Simulation summary

PBEsol gives the (110) surface plane of CoMnNiPd [Pmm2] (8.5 Å film) a near-Fermi-level density of states (DOS, window half-width ≈ 0.2 eV) of 0.977 states/eV per atom, a spin polarization ratio near the Fermi energy of -52.60 % and a maximum local spin moment of 3.744 Bohr magnetons.
WC predicts that W2Ta2SeSTe6 [Pm] has a computed VBM–CBM gap of 0.00 eV.
r2SCAN predicts that a 2D slab of C has an average in-plane Young's modulus Y2D of 195.4 N/m.
LDA predicts that a neutral S vacancy (VS) (site 2 of 7) in ordered NbWS3.5Se0.5 [Pm] (24-atom cell) has a near-Fermi-level density of states (DOS, window half-width ≈ 0.4 eV) of 0.426 states/eV per atom.
SevenNet-l3i5 (machine-learned potential) predicts that P substituting for O (site 4 of 8) in HfZrTi2O8 [Pmm2] (1 in 16) has an energy of substitution of 7.10 eV.
PBE0@PBE predicts that the (110) surface plane of O2Si [I-4] (18.8 Å film) has an E_vac − E_VBM of 9.92 eV. As measured, O2Si (amorphous) has an ionisation energy of 9.4 eV.
PET-MAD-S 1.6 (machine-learned potential) gives the (11-20) surface plane of CuP3Si2 [P3m1] (3.7 Å film) a surface energy σ of 0.53 J/m².
PBEsol gives the (100) surface plane of ordered Ga0.6Al0.4P0.2Sb0.8 [Imm2] (8.5 Å film) a nearest-neighbor distance averaged over all atoms of 2.559 Å, a distance between the top and bottom atomic planes of the slab of 7.649 Å and a minimum nearest-neighbour distance of 2.339 Å.
PBE+D3 gives the (010) surface plane of AlAs3GaIn [Cm] (4.2 Å film) (remark: doubtful: it includes the strain energy of another functional's geometry) a surface energy σ of 0.64 J/m².
optB86b-vdW predicts that AlCTaTi [P-3m1] has a near-Fermi-level density of states (DOS, window half-width ≈ 0.4 eV) of 0.331 states/eV per atom.
MS2 gives beta-brass (CuZn) [Pm-3m] (remark: doubtful) a near-Fermi-level density of states (DOS, window half-width ≈ 0.4 eV) of 0.241 states/eV per atom.
PBE gives the (001) surface of EuS [Fm-3m] (11.4 Å film) (remark: doubtful) a near-Fermi-level density of states (DOS, window half-width ≈ 0.2 eV) of 0.090 states/eV per atom and a spin polarization ratio near the Fermi energy of 93.35 %.
PBEsol predicts that HNi [Fm-3m] has a formation enthalpy of -0.14 eV/atom. Experiment gives it a formation enthalpy of -4.4 kJ/mol.
TPSS gives ordered Sn0.25Si0.25Ge0.5 [Pm] a near-Fermi-level density of states (DOS, window half-width ≈ 0.4 eV) of 0.078 states/eV per atom.
r2SCAN predicts that the (100) surface plane of alpha-PbO2-type GeO2 (4.3 Å film) has an electron affinity (EA) of 5.77 eV.
PBE+D3 predicts that Cd2ClP [R3m] (under +2.4% of biaxial strain in the (0001) plane (on the ordered crystal's own axes)) has a computed largest energy gap near the Fermi level of 0.557 eV and a computed energy gap between occupied and unoccupied states of 0.000 eV.
PBEsol predicts that the (010) surface of Ge2Sb2Te5 [Cm] (6.0 Å film) has an E_vac − E_VBM of 4.38 eV.
PBEsol predicts that a thin (0001)-oriented layer of Co2Fe3 (about 8 Å thick ({111} on the underlying cubic axes), with Pt for the outermost Co) has a near-Fermi-level density of states (DOS, window half-width ≈ 0.2 eV) of 0.887 states/eV per atom, a spin polarization ratio near the Fermi energy of -69.42 % and a maximum local spin moment of 2.834 Bohr magnetons.
PBE predicts that a neutral H interstitial defect (H_i) in Cd4S5SeZn2 [P1] (24-atom cell, from the pure elements) has an E_form of 1.83 eV.
LDA gives KO3RbSn2 [R-3m] (under +1% of biaxial strain in the (0001) plane (on the ordered crystal's own axes)) a computed largest energy gap near the Fermi level of 0.960 eV and a computed energy gap between occupied and unoccupied states of 0.960 eV.
LDA predicts that MnO3V [R32] (remark: doubtful: it includes the strain energy of another functional's geometry) has a formation enthalpy of -2.28 eV/atom.
LDA gives the (001) surface plane of O3SnZn [C2/m] (5.8 Å film) a surface energy σ of 0.90 J/m².
PBE+D3(BJ) gives P substituting for S in Mo2SSe3 [P3m1] (1 in 4) a length of lattice vector a of 3.256 Å, a c of 12.36 Å, an average bond length at the dopant site (3 nearest neighbors) of 2.415 Å and a volume change per atom of -0.947 %.
PBEsol predicts that the (001) surface plane of trirutile-type MgO6Ta2 (9.2 Å film) has an electron affinity (EA) of 4.99 eV.
r2SCAN predicts that the (10-10) surface of Lu4IrCuZn2 [R-3m] (4.1 Å film) has a surface energy σ of 1.42 J/m².
PBEsol predicts that Sc2AlInN4 [P2/m] has a crystal density of 5.494 g cm⁻³, a nearest-neighbor distance averaged over all atoms of 2.175 Å, a length of lattice vector a of 5.429 Å, a lattice parameter b of 3.135 Å, a c of 10.37 Å and a conventional unit-cell parameter β of 99.92 deg.
PBE predicts that a neutral Zr vacancy in HfZrC2 [R-3m] (28-atom cell) has a near-Fermi-level density of states (DOS, window half-width ≈ 0.4 eV) of 0.302 states/eV per atom.
PBE predicts that a thin (110)-oriented layer of Co (about 8 Å thick, with Ni for the outermost Co) has a computed VBM–CBM gap of 0.00 eV.
r2SCAN predicts that the (111) surface plane of Cu3Au-type CdPt3 (11.5 Å film) has a vacuum work function of 4.99 eV.
PBEsol predicts that the (10-10) surface plane of InN (6.1 Å film) has a surface energy σ of 1.28 J/m².
PBE gives the (100) surface plane of CoCu [C2/m] (8.2 Å film) a vacuum work function of 4.86 eV.
r2SCAN gives F incorporated on the O sublattice (FO) in O3PbSi [Pm-3m] (1 in 24) (remark: doubtful: it includes the strain energy of another functional's geometry) an energy of substitution of 1.34 eV.